diamond cubic Si (space group #227), vacancy–Li complex (Vac_{Si}–Li_{i}), q = +1, S = 1, approx. C3v by DD-PBE0 on HSE06 geometries → integrated spin density summed over all Li sites 0.27 electrons, integrated spin density summed over all Si sites 1.73 electrons